crystal & symmetry & theory & result \\
\hline
Sc2RuCuGa4 & Amm2 & r2SCAN & size of the Cu NMR quadrupolar coupling C$_Q$ 19.1 MHz; highest Cu NQR frequency 9.69 MHz \\
CaScZn$_2$ & P4/mmm, no. 123 & r2SCAN & size of the Sc NMR quadrupolar coupling C$_Q$ 12.4 MHz; highest Sc NQR frequency 2.66 MHz; EFG V$_{zz}$ (Zn) -0.54 ×10²¹ V/m²; EFG asymmetry parameter η at the Zn site 0.00; size of the Zn NMR quadrupolar coupling C$_Q$ 1.61 MHz; highest Zn NQR frequency 0.482 MHz \\
INbO$_2$ & Pnma, no. 62 & r²SCAN+rVV10 & size of the I NMR quadrupolar coupling C$_Q$ 630 MHz; highest I NQR frequency 189 MHz \\
NH$_4$In(C$_2$O$_4$)$_2$·2H$_2$O & P6$_2$22, no. 180 & r²SCAN+rVV10 & size of the In NMR quadrupolar coupling C$_Q$ 98.0 MHz; highest In NQR frequency 16.0 MHz \\
Cs$_4$LaNp$_3$O$_{12}$ & I4/mmm, no. 139 & r²SCAN+U & size of the La NMR quadrupolar coupling C$_Q$ 37.5 MHz; highest La NQR frequency 8.04 MHz \\
ordered ScIn$_{0.5}$Ga$_{0.5}$ & P4/mmm, no. 123 & r2SCAN & size of the In NMR quadrupolar coupling C$_Q$ 217 MHz; highest In NQR frequency 36.2 MHz; EFG V$_{zz}$ (Ga) -9.30 ×10²¹ V/m²; EFG asymmetry parameter η at the Ga site 0.00; size of the Ga NMR quadrupolar coupling C$_Q$ 38.4 MHz; highest Ga NQR frequency 19.2 MHz \\
KLaNaO$_5$Ta & P4/nmm, no. 129 & r2SCAN & size of the Na NMR quadrupolar coupling C$_Q$ 1.53 MHz; highest Na NQR frequency 0.765 MHz; EFG V$_{zz}$ (La) 0.65 ×10²¹ V/m²; EFG asymmetry parameter η at the La site 0.00; size of the La NMR quadrupolar coupling C$_Q$ 3.25 MHz; highest La NQR frequency 0.697 MHz \\
Cr$_2$MgPd$_8$ & C2/m, no. 12 & r2SCAN & size of the Cr NMR quadrupolar coupling C$_Q$ 4.71 MHz; highest Cr NQR frequency 2.49 MHz \\
La2Pt6As & C2/m & r2SCAN & size of the As NMR quadrupolar coupling C$_Q$ 19.2 MHz; highest As NQR frequency 9.87 MHz \\
Ca$_3$Ga$_2$Mg & P4/mmm, no. 123 & r2SCAN & size of the Ga NMR quadrupolar coupling C$_Q$ 5.55 MHz; highest Ga NQR frequency 2.77 MHz \\
AsOSrZn & P$\bar{3}$m1, no. 164 & r2SCAN & size of the Zn NMR quadrupolar coupling C$_Q$ 9.02 MHz; highest Zn NQR frequency 2.71 MHz; EFG V$_{zz}$ (As) 21.8 ×10²¹ V/m²; EFG asymmetry parameter η at the As site 0.00; size of the As NMR quadrupolar coupling C$_Q$ 164 MHz; highest As NQR frequency 81.9 MHz \\
LiCaOCl & P63mc & r2SCAN & size of the Ca NMR quadrupolar coupling C$_Q$ 6.07 MHz; highest Ca NQR frequency 1.30 MHz; EFG V$_{zz}$ (O) -0.016 ×10²¹ V/m²; EFG asymmetry parameter η at the O site 0.00; size of the O NMR quadrupolar coupling C$_Q$ 0.0098 MHz; highest O NQR frequency 0.0029 MHz \\
BaBiPtSb & Cmcm, no. 63 & r²SCAN+rVV10 & size of the Bi NMR quadrupolar coupling C$_Q$ 700 MHz; highest Bi NQR frequency 112 MHz; EFG V$_{zz}$ (Sb) -16.1 ×10²¹ V/m²; EFG asymmetry parameter η at the Sb site 0.27; size of the Sb NMR quadrupolar coupling C$_Q$ 212 MHz; highest Sb NQR frequency 62.7 MHz \\
GaNbV$_2$ & P4/mmm, no. 123 & r2SCAN & size of the V NMR quadrupolar coupling C$_Q$ 3.83 MHz; highest V NQR frequency 0.822 MHz; EFG V$_{zz}$ (Ga) -5.61 ×10²¹ V/m²; EFG asymmetry parameter η at the Ga site 0.00; size of the Ga NMR quadrupolar coupling C$_Q$ 23.2 MHz; highest Ga NQR frequency 11.6 MHz \\
C$_9$H$_{11}$NO$_5$S & P2$_1$, no. 4 & r²SCAN+rVV10 & size of the S NMR quadrupolar coupling C$_Q$ 3.65 MHz; highest S NQR frequency 1.94 MHz \\
ordered Ta$_{0.5}$Nb$_{0.5}$Ni$_2$Ir & Amm2, no. 38 & r2SCAN & size of the Nb NMR quadrupolar coupling C$_Q$ 68.4 MHz; highest Nb NQR frequency 10.8 MHz \\
ordered Ta$_{0.5}$Nb$_{0.5}$Mo$_7$ & Cmmm, no. 65 & r2SCAN & size of the Nb NMR quadrupolar coupling C$_Q$ 9.63 MHz; highest Nb NQR frequency 1.60 MHz \\
La2GeN & Cmcm & r2SCAN & size of the N NMR quadrupolar coupling C$_Q$ 2.27 MHz; highest N NQR frequency 1.73 MHz \\
Sc$_2$Te$_4$Zr & C2/m, no. 12 & r²SCAN+rVV10 & size of the Zr NMR quadrupolar coupling C$_Q$ 36.1 MHz; highest Zr NQR frequency 10.1 MHz \\
BiILi$_2$O$_6$ & R$\bar{3}$, no. 148 & r2SCAN & size of the Bi NMR quadrupolar coupling C$_Q$ 172 MHz; highest Bi NQR frequency 28.7 MHz; EFG V$_{zz}$ (I) 0.24 ×10²¹ V/m²; EFG asymmetry parameter η at the I site 0.00; size of the I NMR quadrupolar coupling C$_Q$ 3.94 MHz; highest I NQR frequency 1.18 MHz \\
Au$_5$MgPd$_2$ & Pbam, no. 55 & r2SCAN & size of the Pd NMR quadrupolar coupling C$_Q$ 43.7 MHz; highest Pd NQR frequency 13.0 MHz \\
CrF$_6$KMn & P$\bar{3}$1c, no. 163 & r²SCAN+U & size of the Mn NMR quadrupolar coupling C$_Q$ 22.6 MHz; highest Mn NQR frequency 6.77 MHz; EFG V$_{zz}$ (Cr) 0.53 ×10²¹ V/m²; EFG asymmetry parameter η at the Cr site 0.00; size of the Cr NMR quadrupolar coupling C$_Q$ 1.92 MHz; highest Cr NQR frequency 0.961 MHz \\
Br$_2$I$_2$PdRb$_2$ & Pmm2, no. 25 & r²SCAN+rVV10 & size of the Br NMR quadrupolar coupling C$_Q$ 240 MHz; highest Br NQR frequency 121 MHz \\
MoVW$_4$ & P$\bar{3}$m1, no. 164 & r2SCAN & size of the Mo NMR quadrupolar coupling C$_Q$ 0.808 MHz; highest Mo NQR frequency 0.242 MHz \\
ScMnNiSi2 & I-4m2 & r2SCAN & size of the Mn NMR quadrupolar coupling C$_Q$ 6.57 MHz; highest Mn NQR frequency 1.96 MHz; EFG V$_{zz}$ (Ni) 2.14 ×10²¹ V/m²; EFG asymmetry parameter η at the Ni site 0.63; size of the Ni NMR quadrupolar coupling C$_Q$ 8.39 MHz; highest Ni NQR frequency 4.46 MHz \\
CaFe$_2$Ge$_4$La & P1, no. 1 & r2SCAN & size of the La NMR quadrupolar coupling C$_Q$ 11.9 MHz; highest La NQR frequency 2.50 MHz \\
BaBi$_2$F$_8$ & C2/m, no. 12 & r2SCAN & size of the Bi NMR quadrupolar coupling C$_Q$ 69.0 MHz; highest Bi NQR frequency 11.5 MHz \\
GaMgSn & P$\bar{1}$, no. 2 & r2SCAN & size of the Ga NMR quadrupolar coupling C$_Q$ 12.0 MHz; highest Ga NQR frequency 6.45 MHz; EFG V$_{zz}$ (Sn) 7.49 ×10²¹ V/m²; EFG asymmetry parameter η at the Sn site 0.78 \\
Cl$_4$ORbU & C2/m, no. 12 & r²SCAN+rVV10 & size of the O NMR quadrupolar coupling C$_Q$ 1.68 MHz; highest O NQR frequency 0.502 MHz \\
Ca$_2$InNi$_2$ & C2/c, no. 15 & r2SCAN & size of the Ni NMR quadrupolar coupling C$_Q$ 2.85 MHz; highest Ni NQR frequency 1.46 MHz; EFG V$_{zz}$ (In) -6.95 ×10²¹ V/m²; EFG asymmetry parameter η at the In site 0.20; size of the In NMR quadrupolar coupling C$_Q$ 130 MHz; highest In NQR frequency 21.5 MHz \\
Cs3As2Br6Cl3 & P-3m1 & r²SCAN+rVV10 & size of the Br NMR quadrupolar coupling C$_Q$ 312 MHz; highest Br NQR frequency 156 MHz; EFG V$_{zz}$ (Cl) 14.1 ×10²¹ V/m²; EFG asymmetry parameter η at the Cl site 0.01; size of the Cl NMR quadrupolar coupling C$_Q$ 27.8 MHz; highest Cl NQR frequency 13.9 MHz \\
BaGaHSn & P3m1, no. 156 & r2SCAN & size of the Ga NMR quadrupolar coupling C$_Q$ 10.4 MHz; highest Ga NQR frequency 5.18 MHz; EFG V$_{zz}$ (Sn) -15.7 ×10²¹ V/m²; EFG asymmetry parameter η at the Sn site 0.00; EFG V$_{zz}$ (H) 0.45 ×10²¹ V/m²; EFG asymmetry parameter η at the H site 0.00 \\